Simulation summary

According to DFT (PBEsol), a neutral vacant aluminum site (Va$_{Al}$) (site 3 of 3) in ordered In$_{0.25}$Al$_{0.75}$As (P3m1, No. 156) (32-atom cell, from the pure elements) (remark: doubtful) has an energy of formation of 3.73 eV.
At the DFT-LDA level, a cadmium substitutional on aluminum (Cd$_{Al}$) in TiFe$_{2}$Al (P4/mmm, No. 123) (25% Cd) shows a DOS near E$_{F}$ (about ±0.4 eV) of 0.954 states/eV per atom, a net spin magnetisation per cell of 3.941 Bohr magnetons and a largest atomic spin magnetic moment of 0.633 Bohr magnetons.
At the r2SCAN meta-GGA level, FeIr$_{2}$Ni$_{8}$ (C2/m, No. 12) shows a DOS near E$_{F}$ (about ±0.4 eV) of 0.942 states/eV per atom, a spin polarisation of the electronic states near the Fermi level of -49.30 % and a largest atomic spin magnetic moment of 3.226 Bohr magnetons.
According to r2SCAN meta-GGA, SnTe$_{3}$ (P4/nmm, No. 129) has a volume of 32.3 Å³/atom.
At the r2SCAN+rVV10 level, the (11-20) surface of Y2TeS (R3m) (4.0 Å film) shows a WF of 3.44 eV.
According to r2SCAN meta-GGA, a neutral vacant zirconium site (Va$_{Zr}$) in a sheet of ZrSnS$_{4}$ (36-atom cell, from the pure elements) has an energy of formation of 7.33 eV.
At the DFT (PBEsol) level, a (010) slab of MnFe$_{3}$Co (about 8 Å thick (on the ordered crystal's own axes), with Pd for the outermost Mn) shows a mean nearest-neighbour distance of 2.375 Å, a z$_{max}$ − z$_{min}$ of the atomic positions of 6.351 Å and a distance from a substituted site to the nearest host atom in the film of 2.508 Å.
According to r2SCAN meta-GGA, CaMgS2 (Cmcm) (remark: doubtful) has an orientationally averaged effective hole mass (harmonic average) of 0.559 m0.
At the rVV10 level, a (110) slab of Ca$_{2}$MgPAs (Cmc2$_{1}$, No. 36) (12.2 Å film) (remark: doubtful: it includes the strain energy of another functional's geometry) shows a specific surface energy of 1.16 J m-2.
At the HSE06 hybrid DFT level, I substituting for Te (6-fold site) in a sheet of Bi3Te4 (25% I) (remark: doubtful) shows a WF of 4.43 eV.
At the r2SCAN meta-GGA level, ordered Ga$_{0.6}$Al$_{0.4}$P$_{0.4}$Sb$_{0.6}$ (Cm, No. 8) shows a shortest nearest-neighbor distance of 2.375 Å.
At the vdW-DF3-opt2 level, Sn substituting for Sc in SrSc2O4 (Fd-3m) (1 in 8) shows a substitutional energy of 6.28 eV.
At the r2SCANh level, a bromine substitutional on fluorine (Br$_{F}$) (site 1 of 5) in NaHf$_{2}$VF$_{11}$ (C2/m, No. 12) (1 in 22) shows a calculated highest occupied to lowest unoccupied eigenvalue gap of 3.133 eV, a net spin magnetisation per cell of 6 Bohr magnetons and a largest atomic spin magnetic moment of 2.449 Bohr magnetons.
At the r2SCAN meta-GGA level, a (100) slab of Mg$_{4}$PdAl (I422, No. 97) (6.7 Å film) (remark: doubtful) shows a DOS near E$_{F}$ (about ±0.2 eV) of 0.409 states/eV per atom.
At the HSE12s+SOC level, the (010) surface of GaAl2P2Sb (Cm) (8.0 Å film) shows an ionisation energy of 5.79 eV.
According to HSE06 hybrid DFT, a (100) slab of KLiZnTe$_{2}$ (C2/m, No. 12) (6.0 Å film) has a calculated energy band gap of 2.26 eV.
According to DFT-LDA, a neutral vacant gallium site (Va$_{Ga}$) in Mg$_{2}$Ga$_{2}$S$_{5}$ (P-3m1, No. 164) (36-atom cell, from the pure elements) (remark: doubtful: it includes the strain energy of another functional's geometry) has an energy of formation of 5.27 eV.
According to DFT (PBEsol), a (100) slab of Co$_{3}$NiSiGe (Pmn2$_{1}$, No. 31) (3.7 Å film) has a total magnetic moment per atom of 0.73 Bohr magnetons per atom.
At the HSE06 hybrid DFT level, a (001) slab of β-CsBiS$_{2}$ (3.6 Å film) shows a specific surface energy of 0.20 J m-2.
According to HSE06 hybrid DFT, Ba4Cu3 (C2/m) has a DOS near E$_{F}$ (about ±0.4 eV) of 0.702 states/eV per atom, a polycrystalline shear modulus in the Voigt-Reuss-Hill approximation of 8.40 GPa, an E$_{Hill}$ of 21.20 GPa, a Poisson's ratio (Voigt–Reuss–Hill average) of 0.262, a longitudinal wave speed c$_{L}$ in a polycrystal of 2.438 km s⁻¹ and a transverse sound velocity v$_{t}$ of the polycrystalline aggregate of 1.385 km s⁻¹.
According to DFT (PBEsol), Cd$_{2}$SnS$_{4}$ (I-4, No. 82) has a volume of 24.8 Å³/atom.
According to SevenNet-0 (machine-learned potential), a zirconium substitutional on indium (Zr$_{In}$) (site 2 of 2) in Zn$_{3}$In$_{2}$Se$_{6}$ (R3, No. 146) (1 in 6) has a substitutional energy of -1.35 eV.
At the DFT (PBEsol) level, Mg$_{2}$Pb$_{3}$S$_{5}$ (C2/m, No. 12) shows a calculated highest occupied to lowest unoccupied eigenvalue gap of 0.180 eV.
At the r2SCAN+SOC level, a (10-10) slab of Mg$_{2}$Ir$_{3}$Sb (P-3m1, No. 164) (11.5 Å film) shows a DOS near E$_{F}$ (about ±0.2 eV) of 0.352 states/eV per atom.
According to HSE06 hybrid DFT, a (11-20) slab of VMoMnFeAl (R3m, No. 160) (8.1 Å film) (remark: doubtful: it includes the strain energy of another functional's geometry) has a specific surface energy of 3.00 J m-2.
At the DFT-LDA level, Ta$_{2}$Ti$_{5}$WMo$_{4}$ (I4/mmm, No. 139) (remark: doubtful: it includes the strain energy of another functional's geometry) shows a mixing enthalpy with respect to P4/mmm TaW$_{3}$Mo$_{2}$ and P4/mmm TaTi$_{3}$Mo$_{2}$ of -0.063 meV/atom.
According to r2SCAN meta-GGA, ordered LaPt$_{2}$Ge$_{0.5}$Si$_{1.5}$ (P-4m2, No. 115) has an a-axis length of 4.334 Å and a c lattice constant of 9.880 Å.
At the r2SCAN meta-GGA level, a (001) slab of TlZnCl$_{3}$ (C2/m, No. 12) (19.4 Å film) shows a calculated min. direct gap of 4.498 eV.
According to DFT-LDA, an oxygen substitutional on fluorine (O$_{F}$) in B2 potassium fluoride (1 in 16) has a net spin magnetisation per cell of 1 Bohr magnetons and a largest atomic spin magnetic moment of 0.923 Bohr magnetons.
At the HSE12+SOC level, a (110) slab of La$_{2}$PtN$_{2}$ (I4/mmm, No. 139) (10.5 Å film) shows an ionisation energy of 3.15 eV.
At the MACE-MPA-0 (machine-learned potential) level, YPt$_{2}$Cu$_{2}$ (I4/mmm, No. 139) shows a lowest Γ-point phonon frequency excluding acoustic modes (imaginary reported as negative) of 70.84 1/cm.
At the DFT-LDA level, the (001) surface of CsKO (C2/m) (20.3 Å film) (remark: doubtful: it includes the strain energy of another functional's geometry) shows a specific surface energy of 0.30 J m-2.